First-principles data

Calculations on rubidium potassium copper arsenide (RbK₂Cu₃As₂) (space group R3̄m, No. 166) with OFR2 yield a computed band gap of 1.22 eV.